* Pb₂SrF₆ in No. 71: PBEsol (remark: doubtful) directionally averaged hole effective mass (harmonic mean) 2.920 m_0
* AlIn₂ (001) surface in No. 15, 6.7 Å film: HISS near-Fermi-level density of states (DOS, window half-width ≈ 0.2 eV) 0.330 states/eV per atom
* CuRu₃Ta₂Ti₂ in No. 160: HSE06 near-Fermi-level density of states (DOS, window half-width ≈ 0.4 eV) 0.358 states/eV per atom
* Pd₂Co₃Fe (11-20) surface in No. 164, 7.8 Å film: PBEsol work function Φ 4.6 eV
* Nb₃Se₄ in No. 176, La_Nb center, 1 in 12: r2SCAN+D3(BJ) near-Fermi-level density of states (DOS, window half-width ≈ 0.4 eV) 0.359 states/eV per atom
* Mg2HgZn2Se5 in I-4m2, (100) surface, 6.2 Å film: r2SCAN surface energy σ 0.4 J m⁻²
* Ti3AgS6 in R-3, (11-20) surface, 8.8 Å film: r2SCAN+D3(BJ)-ATM near-Fermi-level density of states (DOS, window half-width ≈ 0.2 eV) 0.394 states/eV per atom
* Pb3Se2S in Cmcm: PBEsol formation energy -0.5 eV atom⁻¹
* NiCoSrP₂ in No. 119, Ni_Co⁰ center, 25-atom cell: HSE06 near-Fermi-level density of states (DOS, window half-width ≈ 0.4 eV) 0.347 states/eV per atom, spin polarization near the Fermi level 17.39 %, total spin moment per cell 7.74 μ_B, largest on-site spin moment 1.569 μ_B
* Ag₃Te₂ (101) surface in No. 113, 8.3 Å film: AM05 work function Φ 5.1 eV
* LuYF₆ in No. 225: PBEsol (remark: doubtful) directionally averaged hole effective mass (harmonic mean) 4.308 m_0
* NiSe in No. 164, two-dimensional crystal, 1 layer: BEEF-vdW energy of cleavage 0.2 J m⁻²
* Sn3Ge8Si in P3m1, As substituting for Ge (site 4 of 8), 1 in 24: OFR2 (remark: doubtful: it includes the strain energy of another functional's geometry) substitution energy E_sub 0.1 eV
* HfSe₃ in No. 11, Co_Se center (site 1 of 3), 1 in 24: HSE06 theoretical highest occupied to lowest unoccupied eigenvalue gap 0.000 eV, total spin moment per cell 3 μ_B, largest on-site spin moment 1.947 μ_B
* cubic perovskite NbBaO₃, Cd_Nb center, 1 in 8: PBEsol+DMFT largest long-lived d-shell local moment in the paramagnetic state 0.248 μ_B, highest instantaneous on-site magnetic moment of the d electrons 1.452 μ_B
* ZnMg₂Ba₃ in No. 123, Ba_Mg⁰ center, 24-atom cell, from the pure elements: PET-OMat-S (machine-learned potential) defect formation enthalpy ΔHf 0.5 eV
* ZrHfCS (11-20) surface in No. 160, 5.0 Å film: PBEsol surface energy σ 2.5 J m⁻²
* Ga₃MnY₂ (10-10) surface in No. 194, 14.3 Å film: HSE06 theoretical band gap Eg 0.0 eV
* Au₂NiCo₃Mn₂N in No. 42: OFR2 (remark: doubtful: it includes the strain energy of another functional's geometry) formation energy -0.1 eV atom⁻¹
* orthorhombic PdSe₂, Zr_Pd center, 1 in 8: HSE06 (remark: doubtful: it includes the strain energy of another functional's geometry) substitution energy E_sub -1.8 eV
* La₄Ba (101) surface in No. 139, 3.7 Å film: HSEsol (remark: doubtful: it includes the strain energy of another functional's geometry) surface energy σ 0.7 J m⁻²
* 9R-RuBaO₃, Y_Ru center (site 1 of 2), 1 in 6: PBEsol near-Fermi-level density of states (DOS, window half-width ≈ 0.4 eV) 0.593 states/eV per atom
* CdZnSb₂Te₄Cl₂ in No. 12: r2SCAN volume 31 Å^3/atom
* HgNa₃F₆ in No. 146, Va_Na⁰ center (site 1 of 3), 30-atom cell, from the pure elements: r2SCAN+D4 defect formation enthalpy ΔHf 6.2 eV